Simulation summary

Crystal	Space group	System	Method	Remark	Result
one In adatom at the triangular-microfaceted B step of the Ag(111) surface	-	-	r²SCAN+rVV10	-	step-foot site energy referenced to the terrace -0.582 eV
am-Al$_2$O$_3$ with a surface F concentration of 7.2 at./nm²	-	surface Al atom (bonded to 3 O and F, and to F of the adsorbate; 3.2 Å below the adsorbate-free surface's top heavy atom) beside reacted F2 (split into 2 × F (on Al)), surface coverage 0.90 nm⁻²	r²SCAN ΔSCF on r²SCAN+rVV10 geometries	its lab check passed, but had no case like this; one small patch, and a learned potential made the glass; the surface is metastable, as it has a lower form; other products may be lower	Al 2p3/2 core-level shift with respect to the substrate line 0.89 eV; Al 2p3/2 initial-state shift vs. the substrate line 0.54 eV; final-state component of the Al 2p3/2 CLS (referenced to the substrate line) 0.35 eV
InAl3As4	P-43m	Be on In's site, an ordered alloy	r²SCAN with HSE06 band edges + a hydrogenic model with r²SCAN's band mass	this method missed its lab check	acceptor level (0/1−) above E$_v$ 0.09 eV; acceptor level (0/1−) below E$_c$ 2.06 eV
decomposition of adsorbed Hf(NH)F to adsorbed HfF and adsorbed NH on Hf/N-terminated HfN(100)	-	-	optB88-vdW//rev-vdW-DF2	the same calculation in rev-vdW-DF2 missed its lab check; the saddle has no imaginary mode on a rigid slab	forward barrier E$_a$,fwd, referenced to the adsorbed reactant 2.59 eV
α-SiO$_2$ (cristobalite) (101) functionalized with 4.9 NH$_2$ groups per nm²	-	etch step (*O)3SiF + HF(g) + HF(g) → (*O)2SiF2 + *OH + HF(g) (HF breaking the Si-O back bond, with a second HF as the proton's relay), in-plane cell area of 1.63 nm²	HSE06-D3(BJ)//r²SCAN+rVV10 with a ωB97M-V cluster correction	r2SCAN+rVV10 missed its lab check on barriers; a better way to the gas may need less; the surface is metastable, as it has a lower form	overall reaction barrier, taken as the greatest climb from any state to a later one on the energy profile including desorption 1.39 eV
added sulfur atom in amorphous TiN	-	ensemble average over cells, no zero-point contribution	PBEsol on rescaled r²SCAN geometries	not checked against measurements; a site's energy may be too low, if the glass itself settled; a most stable site has a host atom moved to another place, and a lower one may have been missed; an unconverged hop may be higher; one hop may have a higher saddle; for H in metallic glasses such barriers are mostly above the measured ones; a learned potential made the glass	activation energy of the diffusion coefficient 4.86 eV
bare Ru(0001)	-	C atom (bonded to H, 2 C and Hf; one of 6 alike) of intact adsorbed HfCp2Me2, coverage 0.99 per nm²	r²SCAN ΔSCF on r²SCAN+rVV10 geometries	its lab check passed, but had no case like this; partly dissociated, with a bond stretched by over 18%	C 1s core-level binding energy (CLBE, Fermi-level reference, aligned to one measured peak) 284.56 eV
wurtzite AlN	P63mc	Ga on Al's site next to a vacancy of Al, charge -2, spin 1/2, about Cs symmetry, nucleus: Al with 4 N at 1.86 to 1.90 Å, 1.86 Å from the atom with the most spin, mean of 2 alike	HSE06	-	quadrupole coupling constant C$_Q$(²⁷Al) 3.73 MHz; asymmetry parameter of the electric-field-gradient (EFG) tensor 0.82; Voronoi spin population of the atom 0.001 electrons; site-projected net spin of s character (PAW sphere) -0.003 electrons; site-projected net spin of p character (PAW sphere) -0.005 electrons; d-orbital spin population in the atom's PAW sphere 0.004 electrons
added oxygen atom in amorphous W$_2$C	-	single-cell value, strongest binding site, W neighbor distances 2.02/2.05/2.09/2.16 Å, w/o ZPE	PBEsol on rescaled r²SCAN geometries	not checked against measurements; a most stable site has a host atom moved to another place, and a lower one may have been missed; a learned potential made the glass	solution energy per atom at the energetically most favourable site, relative to spin-triplet O$_2$(g) -2.93 eV
W	Im$\bar{3}$m	S randomly substituted for W, concentration of 12.0 per 100 host sites	PBEsol	not fully relaxed	DOS at E$_F$ 0.53 states/(eV atom)
the gas-phase protolysis Pt(MeCp)(CH3)3 + HBr → Pt(MeCp)(CH3)2Br + CH4	-	-	PW6B95-D3(BJ)//ωB97X-D3(BJ)	the same calculation in ωB97M-V missed its lab check on activation energies	singlet TS enthalpy at 298 K with respect to the isolated reactants (step 1 of 2) 82.4 kJ/mol
Nb adatom on a free-standing 1T-SnS$_2$ monolayer with a nearest-neighbour S divacancy across the layer, one vacancy in the top and one in the bottom face	-	at the saddle point for penetration through the sheet	r²SCAN+rVV10	-	atom-to-midplane distance of the sheet 1.20 Å; Bader charge of Nb 1.37 e; Hirshfeld spin moment of Nb 0.60 μB; net spin moment 1 μB; minimum Nb–S distance 2.26 Å; minimum Nb–Sn distance 2.72 Å
a shorted capacitor of wurtzite Ga0.67Sc0.33N (0001) between Ru-ended RuAl(001) electrodes	-	8 cation planes thick, ordered alloy with zigzag chains of the rarer cation, CsCl-type RuAl strained to fit the film, single domain	r²SCAN+rVV10	not checked against measurements	bulk ⟨Δz⟩ (mean out-of-plane polar cation–anion offset) 0.58 Å
abstraction reaction W(CH$_3$)$_6$ + O → W(CH$_2$)(CH$_3$)$_5$ + OH in the gas phase	-	-	r²SCAN-D4//ωB97X-D3(BJ)	the same calculation in ωB97M-V missed its lab check on transition metals' reaction enthalpies; a species has a lower, rearranged form	enthalpy of reaction at 298 K -48.9 kJ/mol
polar o-phase (Pca21) HfO$_2$ (010) film with 6 layers of metal ions and vacuum on both sides	-	polar axis c, 2×1 cell, bare, doped with 2 N for O and 1 O vacancy per 53 Å² cell, dopants in the middle layers	r²SCAN on r²SCAN+rVV10 geometries	not checked against measurements; the doped film is only metastable; includes a rearrangement of a face	nitrogen incorporation energy with uptake of NH$_3$ and release of H$_2$O 2.800 eV per N
amorphous indium-gallium oxide (1:1 In:Ga)	-	O atom (bonded to 1 In and 2 Ga; 2.51 Å from the defect) at interstitial H (charge +1; as a hydroxyl; nearest metals Ga at 2.5 Å, In at 2.6 Å, Ga at 2.6 Å, Ga at 2.7 Å and In at 2.8 Å)	HSE06 on r²SCAN geometries	such values missed their lab check; a learned potential made the glass; includes a lasting rearrangement of the glass	¹⁷O QCC (C_Q) 4.67 MHz
initially bare NbN(100), after replacing 5.2 N per nm² by O	-	reaction N(surface) + 1/2 O2(g) → O(surface) + 1/2 N2(g), 0.78 nm² cell	rev-vdW-DF2//r²SCAN+rVV10	not checked against measurements; the slab may be too thin	coverage-averaged reaction energy, 0 → this coverage -1.80 eV
cubic Y2O3	Ia-3	Co on Y's site, on the Y site with 6 O neighbours at a mean 2.28 Å, net spin 5 μB at charge +3 and 6 μB at charge +2	HSE06	the same atoms are lower as another defect; may be a broken-symmetry spin state; the spin is unsure; the host also self-traps holes; such energies were too low in their lab check	vertical hole photoionization energy of the defect in charge state +3 1.47 eV
amorphous indium gallium zinc oxide with an atomic ratio of In:Ga:Zn = 2:3:1	-	Zn atom (bonded to 4 O; 3.48 Å from the defect) at an O vacancy holding one H (charge +1; as H on metal; the missing O was bonded to 2 Ga and 1 Zn; nearest metals Ga at 1.7 Å, Ga at 1.7 Å, Zn at 2.6 Å, Ga at 3.5 Å and Zn at 3.5 Å)	HSE06 on r²SCAN geometries	such values missed their lab check; a learned potential made the glass; includes a lasting rearrangement of the glass	nuclear quadrupole coupling constant C_Q of ⁶⁷Zn 12.3 MHz
exchange reaction CuI(g) + BCl$_3$(g) → CuCl(g) + BCl$_2$I(g)	-	-	ωB97X-D3(BJ)	-	newly formed Cu–Cl bond distance in product 1 2.08 Å; MBO of the newly formed Cu–Cl bond in product 1 0.94; Cu Hirshfeld charge (first product) 0.42 e; B-I bond length in the second product (bond formed by the reaction) 2.11 Å; Mayer bond order between the newly bonded B and I atoms in the second product 1.32; Hirshfeld partial charge q(B) in the second product 0.11 e
monoclinic O$_2$Zr	P2$_1$/c	Nb–N complex ($\mathrm{Nb_{Zr}}$–$\mathrm{N_{O}}$), charge +1, spin 1/2, on the O site with 3 Zr at a mean 2.09 Å, about C1 symmetry, nucleus: O with 1 Nb at 1.91 Å and 2 Zr at 2.18 to 2.26 Å, 2.66 Å from the atom with the most spin	DD-PBE0 on HSE06 geometries	this charge is never the stable one; the sign means little, as η is near 1	electric quadrupole interaction constant eQV_zz/h of O-17 -1.44 MHz
sublimation Na4(C8H6F6NO)4(s) → Na4(C8H6F6NO)4(g) (C8H6F6NO has SMILES C=CCN=C(C=C([O-])C(F)(F)F)C(F)(F)F)	-	molecular crystal, P21/c, Z = 4 (primitive cell), ordered model of the disordered structure	PBE0-D4//rev-vdW-DF2	the same calculation in rev-vdW-DF2 missed its lab check on differences between like compounds	static sublimation energy without vibrational contributions 141.3 kJ/mol; sublimation enthalpy at 298 K, estimated as the static lattice energy magnitude minus 2RT 136.4 kJ/mol; D4 vdW part of the vibrationless sublimation energy 181.1 kJ/mol
SiH$_3$SiH$_2$ adsorbed on the Cp-precovered, Co/Si-terminated CoSi(100) surface (1.9 Cp/nm²)	-	A = 1.56 nm²	rev-vdW-DF2	-	shortest Si–Co bond length between adsorbate and surface 2.28 Å; nearest-neighbour distance from adsorbate Si to surface Si 2.78 Å; shortest H–Co bond length between adsorbate and surface 1.54 Å; longest Si-H bond length in the adsorbate 1.81 Å; intramolecular Si–Si bond length of the adsorbed species 2.42 Å
uncovered (110) face of molybdenum	-	O atom (bonded to C and Si, and to Mo of the surface; one of 2 alike) of intact adsorbed SiPh(OMe)3, surface coverage 0.65 nm⁻²	r²SCAN ΔSCF on r²SCAN+rVV10 geometries	its lab check passed, but had no case like this	O 1s core-level binding energy (CLBE, Fermi-level reference, aligned to one measured peak) 533.31 eV
gaseous GaHCl2	-	name: dichlorohydridogallium	G0W0@ωB97X-D3(BJ)//ωB97X-D3(BJ)	not checked against measurements	binding energy of occupied level 8 counted down from the HOMO, degenerate levels counted once 25.3 eV; binding energy of occupied level 9 counted down from the HOMO, degenerate levels counted once 28.0 eV; binding energy of occupied level 10 counted down from the HOMO, degenerate levels counted once 28.0 eV
H/Si$_{0.5}$Ge$_{0.5}$(100)-(2×1) at a coverage of one H on each dimer atom	-	etch step (*Ge)2(*SiH)Ge• + CF4(g) → (*Ge)2(*SiH)GeF + CF3(g) (the dangling bond taking F from CF4), in-plane cell area of 1.22 nm²	r²SCAN+rVV10	this method missed its lab check on barriers; one random arrangement of the alloy; semilocal DFT tends to lower or remove radicals' barriers	intrinsic activation barrier (referenced to the adsorbed reactants) 1.53 eV; transition state energy E$_{TS}$ referenced to the free reactants 1.34 eV; E$_a$,rev (from adsorbed products) 0.92 eV; overall reaction barrier, taken as the greatest climb from any state to a later one on the energy profile including desorption 1.53 eV
HfO$_4$Si	I4$_1$/amd	Cu-on-Hf substitution, charge 0, spin 3/2, about Cs symmetry, nucleus: Cu with 6 O at 1.98 to 2.18 Å, part of the defect and with the most spin	r²SCAN on HSE06 geometries	not checked against measurements; a lower, rearranged state exists; the ground state is unsure	copper-63 quadrupolar coupling constant 4.00 MHz
Zn/Ge co-substituted wurtzite GaN with cation-site fractions of 25% Zn and 25% Ge	-	fully relaxed, one Ga$_{24}$Zn$_{12}$Ge$_{12}$N$_{48}$ SQS, uniform switching through the layered hexagonal (P6_3/mmc) structure	r²SCAN	the same calculation in r2SCAN+rVV10 missed its lab check; real films switch at far lower fields	forward intrinsic coercive field (maximum-slope estimate from the switching path) 39.9 MV/cm; E$_c$,int from the path's maximum slope, backward direction 38.8 MV/cm
O vacancy with added N near the amorphous SiO$_2$/amorphous InGaZnO$_4$ interface	-	distance from interface 1 into the amorphous InGaZnO$_4$: 1.3 Å	HSE06	one site in one model; a lower structure may be missing; the passivant doesn't stay bonded at the defect; includes a wider rearrangement of the stack; an unsure charge correction; not checked against measurements	passivation reaction energy at the midgap Fermi level of amorphous InGaZnO$_4$, chemical potential set by N$_2$ molecules (negative if exothermic) 0.74 eV; energy change on passivation from NH$_3$, evolving 3/2 H$_2$, with the Fermi level at midgap of amorphous InGaZnO$_4$ (exothermic < 0) 1.86 eV
amorphous indium-zinc oxide (1:3 In:Zn)	-	O atom (bonded to 2 In and 2 Zn; 3.24 Å from the defect) at an O vacancy with one H 2.5 Å away (charge -1; as H on metal; the missing O was bonded to 1 In and 3 Zn; the metals nearest to the vacant site are Zn at 1.5 Å, Zn at 1.7 Å, In at 2.1 Å, Zn at 2.1 Å and Zn at 3.1 Å)	r²SCAN	such values missed their lab check; a learned potential made the glass; it may ionize in a larger cell; metals trap two of the electrons, and in HSE06 such forms are almost never as stable as charge +1	¹⁷O QCC (C_Q) -2.81 MHz; EFG tensor asymmetry 0.54
Al	Fm$\bar{3}$m	$\mathrm{S_{i}}$ diffusion, S adjacent to 6 Al at the highest saddle of the three-dimensional diffusion path, with host Al shifted out of lattice positions	r²SCAN	rough, from a coarse k-mesh	V$_{rel}$ 25.5 Å^3
CMo	P$\bar{6}$m2	Cd impurity, element-rich limits at μ$_i$ = μ$_i$(pure element) or where a vacancy formation energy reaches zero, other compounds neglected	optB86b-vdW on r²SCAN geometries	the same calculation in r2SCAN missed its lab check	equilibrium activation energy for diffusion by the Mo vacancy mechanism, relative to its most stable site (Mo-rich limit) 8.86 eV; activation energy for Mo-vacancy-mediated diffusion at equilibrium under C-rich conditions, referenced to the most stable site 8.41 eV